Calculated properties

Calculations on NbN [P6_3mc, No. 186] with GGA-PBE yield a density of states within about 0.2 eV of the Fermi level of 0.294 states/eV per atom, a mean Fermi velocity of 3.240 10⁵ m/s and an energy relative to the WC type structure of 386.6 meV/atom.

With DFT-LDA, we obtain for GeGa2S4 [R-3m, No. 166] (at 2 GPa) a density of states within about 0.2 eV of the Fermi level of 0.160 states/eV per atom.

With GGA-PBEsol, we obtain for Mn2CoNi [P4/mmm, No. 123] (+1.2% shear strain between [100] and [001]) a density of states within about 0.2 eV of the Fermi level of 0.860 states/eV per atom, a mean Fermi velocity of 2.555 10⁵ m/s, a spin polarisation near the Fermi level of 40.36 %, a largest spin moment on one atom of 3.173 μB, an energy relative to the unstrained cell of 0.575 meV/atom and a shear stress of 1.363 GPa.

Calculations on Sb4S3Te3 [Immm] (at 8 GPa) with GGA-PBEsol yield a density of states within about 0.2 eV of the Fermi level of 0.503 states/eV per atom.

Calculations on AuAgSn3 [C2, No. 5] (+3.6% shear strain between [001] and [010]) with PBE+D3(BJ) yield a density of states within about 0.2 eV of the Fermi level of 0.372 states/eV per atom.

With GGA-PBEsol, we obtain for WSiC2 [P3m1] (+3% shear strain between [11-20] and [1-100]) a density of states within about 0.2 eV of the Fermi level of 0.389 states/eV per atom, an energy relative to the unstrained cell of 3.601 meV/atom and a shear stress of 3.473 GPa.

With GGA-PBE, we obtain for Pb2HfNbO6 [P4/mmm] (-3% uniaxial strain along [100]) a density of states within about 0.2 eV of the Fermi level of 0.370 states/eV per atom, an energy relative to the unstrained cell of 11.87 meV/atom and a uniaxial stress, positive in tension of -9.465 GPa.

With PW91, we obtain for SrAg4Sb2 [R-3m, No. 166] a density of states within about 0.2 eV of the Fermi level of 0.143 states/eV per atom.

Calculations on CdSiTe2 [P-6m2] with rev-vdW-DF2 (remark: doubtful) yield a density of states within about 0.2 eV of the Fermi level of 0.106 states/eV per atom.

Calculations on L12 AgAu3 [Pm-3m] (+1% biaxial strain in the (001) plane) with GGA-PBE yield a density of states within about 0.2 eV of the Fermi level of 0.258 states/eV per atom and a mean Fermi velocity of 10.11 10⁵ m/s.

Calculations on TiTaGe2Si2 [F222, No. 22] with TPSS yield a density of states within about 0.2 eV of the Fermi level of 0.273 states/eV per atom.

With GGA-PBE, we obtain for CsCl-type RhAl a density of states within about 0.2 eV of the Fermi level of 0.286 states/eV per atom and a mean Fermi velocity of 5.455 10⁵ m/s.